DFT results

trigonal Ag3AsO4 (No. 164) was studied in r2SCAN meta-GGA, where its net moment equals 0.00 μB/atom.